Computed values

At the rev-vdW-DF2 level, Z-phase TaCrN in P4/nmm shows a volume of 11 Å³/atom.